Within r2SCAN, double perovskite Ba2DyReO6 is found to have a CIELAB lightness L* of 37, a CIELAB red-green coordinate a* of -4, a CIE b* of -12 and a C*ab of 12.
C5H8NO8PSr2 (P-1) was studied in r2SCAN+rVV10, where its number of 2p electrons per nitrogen atom in filled states equals 3.3, its occupied N 2p band centre relative to the VBM equals -3.71 eV, its number of 1s electrons per hydrogen atom in filled states equals 0.6 and its occupied H 1s band centre relative to the VBM equals -5.53 eV.
the Y-Mg-Ga compound YMgGa6 (P4/mmm) was studied in r2SCAN, where its spectral width of the hyperbolic regime equals 0.00 eV and its average interband dielectric loss factor ε″ over the 800–2500 nm band equals 65.
Within r2SCAN, PbCd(CO3)2 (R-3) is found to have an effective mass of holes in the a–b plane of 2.7 m₀ and a hole eff. mass (c direction) of 2.2 m₀.
Within r2SCAN, AgReF6 (silver rhenium fluoride) (R-3) is found to have an on-site magnetic moment m_Re of 0.91 μB.
Within HSE06, CaCoOsO6 (calcium cobalt osmium oxide) (P312) is found to have a theoretical bandgap energy of 1.45 eV.
CsNa2Li4B7O14 (P-1) was studied in r2SCAN, where its bulk elastic modulus equals 58 GPa.
Within r2SCAN+rVV10, ordered CdSe0.2S0.8 (R3m) is found to have a number of 4d electrons per cadmium atom in filled states of 10, an occupied Cd 4d band centre relative to the VBM of -7.86 eV, a number of 4p electrons per selenium atom in filled states of 5.2, an occupied Se 4p band centre relative to the VBM of -1.94 eV, a number of 3p electrons per sulfur atom in filled states of 5.2 and an occupied S 3p band centre relative to the VBM of -2.34 eV.
the Cr-Rh compound CrRh2 (Cmcm) was studied in r2SCAN, where its number of 3d electrons per chromium atom in filled states equals 4.9, its occupied Cr 3d band centre relative to EF equals -2.11 eV, its number of 4d electrons per rhodium atom in filled states equals 8.2 and its occupied Rh 4d band centre relative to EF equals -3.04 eV.
the Mg-Ni-Bi compound Mg4Ni5Bi4 (R3m) was studied in r2SCAN, where its 450 nm reflectance equals 52 %, its 550 nm reflectance equals 42 %, its 633 nm reflectance equals 36 % and its 650 nm reflectance equals 37 %.
Within r2SCAN, Ba2LaReO6 (barium lanthanum rhenium oxide) (Fm-3m) is found to have a volume scaling exponent of the magnetic moment of 0.07 and a K of 139 GPa.
Cs2YHg3F12 (R-3m) was studied in r2SCAN, where its interband contribution to ε2 at 3 eV equals 0.31 and its interband contribution to ε2 at 5 eV equals 0.36.
Within r2SCAN+rVV10, BaAs2F8 (C2/m) is found to have an electron m* (∥ b) of 1.0 m₀, an effective mass of electrons at an angle of 4° to the crystallographic c axis of 1.9 m₀ and an effective electron mass at 4° to the a* axis of 6.5 m₀.
Within r2SCAN, cupromolybdite (Cu3Mo2O9) is found to have a hole effective mass along [010] of 6.9 m₀ and an effective mass of holes in the a direction of 32 m₀.
TlCa2AcTe4 (thallium calcium actinium telluride) (P2/m) was studied in r2SCAN+rVV10, where its mean Bader atomic volume of thallium equals 30.6 Å3, its mean Bader atomic volume of calcium equals 15.2 Å3, its mean Bader atomic volume of actinium equals 27.8 Å3 and its mean Bader atomic volume of tellurium equals 48.6 Å3.
Within HSE06, CsLi2Cd2Cl7 (cesium lithium cadmium chloride) (I4/mmm) is found to have a theoretical bandgap energy of 3.91 eV.
Within r2SCAN+U, Sr2La3CuFe4O15 (R-3m) is found to have a magnetization M of 0.64 μB/atom.
AgCoF6 (silver cobalt fluoride) (P-1) was studied in r2SCAN+U+rVV10, where its bulk elastic modulus equals 38 GPa.
Within r2SCAN, Sc2Ni2BiSb (scandium nickel bismuth antimonide) (Pm) is found to have a number of 3d electrons per scandium atom in filled states of 1.9, an occupied Sc 3d band centre relative to the VBM of -2.33 eV, a number of 3d electrons per nickel atom in filled states of 9.0, an occupied Ni 3d band centre relative to the VBM of -2.17 eV, a number of 6s electrons per bismuth atom in filled states of 1.6 and an occupied Bi 6s band centre relative to the VBM of -11.79 eV.
Within HSE06, Y2SiO4Se (Pbcm) is found to have a theoretical bandgap energy of 3.60 eV.
Within r2SCAN, NiZr2N2 (I4/mmm) is found to have a ħω_p (intraband, unscreened) of 4.79 eV, a minimum unscreened plasma energy over polarizations of 3.54 eV, a lowest plasmon frequency of 16.08 eV, a fraction of incident sunlight absorbed by an opaque specimen of 51 %, a T_vis of a 10 nm film of 39 % and a spectral width of the hyperbolic regime of 0.00 eV.
Within r2SCAN, KCu4As2 (R-3m) is found to have a mean Bader charge on potassium atoms of 0.77 e, a mean Bader charge on copper atoms of 0.14 e and a mean Bader charge on arsenic atoms of -0.67 e.
Within r2SCAN, YZrSi (yttrium zirconium silicide) (P4/nmm) is found to have a volume-specific absorption cross-section σ_abs/V of a small sphere in H₂O (400–700 nm) of 14 μm²/μm³ and a volume-specific absorption cross-section σ_abs/V of a small sphere in H₂O (700–1350 nm) of 6.9 μm²/μm³.
Within r2SCAN, Na3Cr2P3S12 (P21/c) is found to have a formation energy per atom of -0.82 eV/atom.
NH4Sc(NH3)F4 (C2) was studied in r2SCAN+rVV10, where its formation energy per atom equals -1.76 eV/atom.
CsKCdH4 (cesium potassium cadmium hydride) (Cmcm) was studied in r2SCAN, where its electron effective mass along the c axis equals 0.43 m₀, its electron m* (∥ b) equals 0.53 m₀ and its effective mass of electrons along the crystallographic a axis equals 1.1 m₀.
Within r2SCAN, the 121Sb Mössbauer spectrum of Zn2Sb (zinc antimonide) (C2/m) is found to have a Sb isomer shift relative to InSb of -2.21 mm/s, a Sb quadrupole coupling constant of -7.33 mm/s, a zz component of the Sb electric-field-gradient tensor in its principal axis system of 16.7 ×10²¹ V/m² and a quadrupole asymmetry parameter for antimony of 0.79.
MgCr3(SO4)6 (P1) was studied in r2SCAN+U, where its number of 3d electrons per chromium atom in filled states equals 4.0, its occupied Cr 3d band centre relative to the VBM equals -2.78 eV, its number of 3p electrons per sulfur atom in filled states equals 1.2, its occupied S 3p band centre relative to the VBM equals -6.76 eV, its number of 2p electrons per oxygen atom in filled states equals 4.9 and its occupied O 2p band centre relative to the VBM equals -3.57 eV.
Within r2SCAN, the La-Y-Ni compound La2YNi2 (P4/mbm) is found to have a number of 5d electrons per lanthanum atom in filled states of 2.4, an occupied La 5d band centre relative to EF of -1.81 eV, a number of 4f electrons per lanthanum atom in filled states of 0.2, an occupied La 4f band centre relative to EF of -1.36 eV, a number of 4d electrons per yttrium atom in filled states of 2.0 and an occupied Y 4d band centre relative to EF of -1.38 eV.
Within r2SCAN, the Li-Au-Al compound Li3Au4Al (I4/mmm) is found to have a gold 5d density of states at the Fermi energy per eV per gold atom of 0.068 and an aluminum 3p density of states at the Fermi energy per eV per aluminum atom of 0.47.
TlTi2Br6 (C2/m) was studied in r2SCAN+U+rVV10, where its m*_DOS (electrons) equals 2.6 m₀, its NC (300 K) equals 1.1e+20 per cm³, its ΔE to next CB (same spin) equals 0.86 eV, its E_CBM(opposite spin) − E_CBM equals 1.56 eV, its mh* equals 4.0 m₀ and its DOS effective mass m*_DOS (holes) equals 4.4 m₀.
Within HSE06, Li2PdRhF8 (lithium palladium rhodium fluoride) (Cmmm) is found to have a maximum magnitude of the atomic-sphere moment μ(Pd) of 0.66 μB.